We ran DFT-HSE06 on a-In-Zn-O (In:Zn = 5:1) containing an O_i defect (at a site where it rests at charge 0 as a peroxide ion, with O bonded to In at 2.19 Å, In at 2.26 Å, In at 2.37 Å, and O bonded to In at 2.18 Å, Zn at 2.20 Å, In at 2.23 Å, Fermi level at the conduction band minimum, against ½O2) (remark: a learned potential made the glass; not checked against measurements, and a related check on crystals missed; one site in one model) and found that its defect formation energy, q = 0 is 0.65 eV and its defect formation energy, q = -2 is -0.37 eV.

When CH₃C(CH₃)NCCHN adsorbed on the Al/Co termination of CoAl(110) is calculated with RPBE//rev-vdW-DF2 (remark: the same calculation in rev-vdW-DF2 missed its lab check), the formation energy E_f with respect to gaseous CH₄, NH₃ and H₂ is 6.86 eV.

We ran DFT-r2SCAN on Cl on O's site in amorphous InGaZnO4 of low density (4.75 g/cm³) (at an O site originally bonded to Ga at 1.80 Å, Zn at 1.91 Å, Zn at 2.10 Å, Fermi level at the conduction band minimum, against ½Cl2 and ½O2) (remark: a learned potential made the glass; not checked against measurements; one site in one model; in a larger cell the conduction band may take its electrons) and found that its defect formation energy, q = -1 is 2.07 eV.

We ran r2SCAN+rVV10//rev-vdW-DF2 on Mo(CO) adsorbed on the Mo(321) surface precovered with 10.8 × 10^14 N atoms/cm² (1.11 nm² surface supercell) (remark: the same calculation in rev-vdW-DF2 missed its lab check on clean surfaces; the surface itself rearranges; the layer has a lower arrangement that the search missed; the search may have missed a lower arrangement of the layer) and found that its E_f (vs. Mo(s), CH₄(g), H₂O(g), H₂(g)) is 0.91 eV and its adsorption energy penalty vs. the clean surface (positive = weaker binding) is 0.02 eV.

When CH₂C(CH)OH_ads on ruthenium (101̄1) is calculated with r2SCAN+rVV10//rev-vdW-DF2 (remark: the same calculation in rev-vdW-DF2 missed its lab check), the formation energy E_f with respect to gaseous CH₄, H₂O and H₂ is 2.25 eV.

We ran rev-vdW-DF2 on CH₂CH_ads on cobalt (0001) (remark: this method missed its lab check) and found that its formation energy referenced to gas-phase CH₄ and H₂ is 1.78 eV.

When Ti(HN(CH3)2)(N(CH3)2)(NH2)Cp adsorbed on N/Ti-terminated TiN(100) is calculated with r2SCAN+rVV10//rev-vdW-DF2 (remark: the same calculation in rev-vdW-DF2 missed its lab check), the E_f (vs. Ti(s), CH₄(g), NH₃(g), H₂(g)) is 6.42 eV.

When a V_O+2H complex in a-InGaZnO (In:Ga:Zn = 1:3:6) (site average, E_F at the conduction-band edge, referenced to ½O₂ and ½H₂) is calculated with HISS (remark: a learned potential made the glass; not checked against measurements), the defect formation energy, q = +2 is 4.12 eV and the defect formation energy, q = 0 is 3.84 eV.

We ran rev-vdW-DF2 on Ru(CH3C(O)CC(CH3)O)(acac) adsorbed on Ru/Si-terminated CsCl-type RuSi(110) (acac: acetylacetonate) (remark: this method missed its lab check) and found that its E_f (vs. Ru(s), CH₄(g), H₂O(g), H₂(g)) is 10.22 eV.

We ran rev-vdW-DF2 on PtCl(CO) adsorbed on Si-terminated PtSi(011) (axes b < a < c) (remark: this method missed its lab check) and found that its ΔE_form, energy zero set by solid Pt and CH₄, H₂O, HCl and H₂ gases is 0.38 eV.

When an interstitial N2 molecule in amorphous In-Zn oxide (In:Zn = 1:1) (mean over sites beside voids, Fermi level at the conduction band minimum, against N2 gas) is calculated with DFT-r2SCAN (remark: a learned potential made the glass; not checked against measurements; without dispersion), the defect formation energy, q = 0 is 1.33 eV.

When Cl on O's site in amorphous In-Zn oxide (In:Zn = 1:5) (at an O site originally bonded to Zn at 1.96 Å, Zn at 1.99 Å, Zn at 2.01 Å, Zn at 2.09 Å, Fermi level at the conduction band minimum, against ½Cl2 and ½O2) is calculated with DFT-r2SCAN (remark: a learned potential made the glass; not checked against measurements; one site in one model; the ion has left its site, so it's more like an interstitial near a neutral vacancy; in a larger cell the conduction band may take its electrons; includes a lasting rearrangement of the glass), the defect formation energy, q = -1 is 3.57 eV.

When Pt(CH2) adsorbed on Pt(111) is calculated with optB88-vdW//rev-vdW-DF2 (remark: the same calculation in rev-vdW-DF2 missed its lab check), the formation energy (reference species: Pt(s), CH₄(g), H₂(g)) is 1.59 eV.

When adsorbed SiHCl on Si-terminated TaSi₂(101̄2) is calculated with RPBE//rev-vdW-DF2 (remark: the same calculation in rev-vdW-DF2 missed its lab check), the formation energy E_f with respect to gaseous SiH₄, HCl and H₂ is -1.01 eV.

We ran optB88-vdW//rev-vdW-DF2 on Rh(CH2CHCHCH2)Cp adsorbed on Rh(211) precovered with 11.2 H per nm² (1.78 nm² cell) (remark: the same calculation in rev-vdW-DF2 missed its lab check on clean surfaces) and found that its formation energy (against Rh(CH2CHCHCH2)Cp(g)) is -2.67 eV.

When atomic H adsorbed on Ir(111) precovered with 3.9 NH per nm² (1.03 nm² cell) is calculated with rev-vdW-DF2 (remark: this method missed its lab check on clean surfaces; the layer has a lower arrangement that the search missed; the search may have missed a lower arrangement of the layer), the ΔE_form, H₂(g) reference is -0.42 eV and the adsorption energy penalty vs. the clean surface (positive = weaker binding) is 0.08 eV.